1. Si2O3(OH)2·3H2O [P1, No. 1]: r2SCAN+rVV10 formation enthalpy -1.7 eV per atom [lab value: H4SiO4 (phase not stated): formation enthalpy -1482.1 kJ/mol (298 K)]
2. Cs2LuO2F [Cmcm, No. 63]: HSEsol formation enthalpy -2.7 eV per atom
3. Sr2MgH2O2 [I4/mmm]: DFT-r2SCAN formation enthalpy -1.9 eV per atom
4. CoNi3Zn2Al2 [P4/mmm, No. 123]: DFT-r2SCAN formation enthalpy -0.4 eV per atom
5. V2CN [R-3m, No. 166], spin polarization neglected: DFT-r2SCAN formation enthalpy -0.9 eV per atom
6. normal spinel magnesium indium sulfide: r2SCAN+rVV10 formation enthalpy -1.1 eV per atom
7. BaAg2CdSb2 [R-3m, No. 166]: r2SCAN+rVV10 formation enthalpy -0.4 eV per atom
8. Ba3Au [R-3, No. 148]: DFT-r2SCAN formation enthalpy -0.4 eV per atom
9. Na3Cu3As2 [R-3m, No. 166]: DFT-PBE formation enthalpy -0.3 eV per atom
10. MgCuAs [P-3, No. 147]: DFT-r2SCAN formation enthalpy -0.2 eV per atom
11. Ti6Sn2N [P-3m1, No. 164]: DFT-PBEsol formation enthalpy -0.8 eV per atom
12. CrFe2Co2B5 [P21/m, No. 11]: DFT-r2SCAN formation enthalpy -0.3 eV per atom
13. LiNbN2 [Pmma, No. 51]: DFT-r2SCAN formation enthalpy -1.1 eV per atom
14. Ba3Sr3Ta2O11 [P1]: DFT-HSE06 formation enthalpy -3.0 eV per atom
15. FeCo2Ir2 [I4/mmm, No. 139]: DFT-r2SCAN formation enthalpy 0.0 eV per atom
16. RbCuC2 [P4/mmm]: r2SCAN+rVV10 formation enthalpy 0.3 eV per atom
17. TbRu2Si2 [I4/mmm]: DFT-PBE formation enthalpy -0.9 eV per atom
18. sodium hydrogen difluoride [I4/m, No. 87]: DFT-PBE formation enthalpy -2.2 eV per atom [lab value: NaHF2 (R-3m): formation enthalpy -216.6 kcal/mol (298 K)]
19. NaCl-type manganese mononitride: r2SCAN+rVV10 formation enthalpy -0.7 eV per atom
20. LiSrSb [P-62m, No. 189]: DFT-PBE formation enthalpy -0.9 eV per atom
21. Tb3Ta2B10 [C2/m, No. 12], spin polarization neglected: DFT-PBE formation enthalpy -0.6 eV per atom
22. Mn2FeB2 [P4/mbm]: DFT-r2SCAN formation enthalpy -0.3 eV per atom
23. Ta5IrB2 [I4/mcm, No. 140]: DFT-PBE formation enthalpy -0.5 eV per atom
24. NaSn2As2 [R-3m, No. 166]: DFT-PBE formation enthalpy -0.3 eV per atom
25. sodium antimony disulfide [R-3m, No. 166]: DFT-r2SCAN formation enthalpy -0.7 eV per atom
26. zirconium triselenide [P21/m, No. 11]: r2SCAN+rVV10 formation enthalpy -1.2 eV per atom
27. ScMgSn [I4/mmm]: DFT-r2SCAN formation enthalpy -0.5 eV per atom
28. VSe4 [C2/c]: r2SCAN+rVV10 formation enthalpy -0.5 eV per atom
29. RbIF8 [Amm2, No. 38]: DFT (LDA) formation enthalpy -1.9 eV per atom
30. TlInO2 [P63/mmc]: DFT-r2SCAN formation enthalpy -1.3 eV per atom
31. Ti4Ru7Sn4 [P-43m]: DFT-r2SCAN formation enthalpy -0.6 eV per atom
32. CsCaRu4As4 [P4/mmm, No. 123]: r2SCAN+rVV10 formation enthalpy -0.6 eV per atom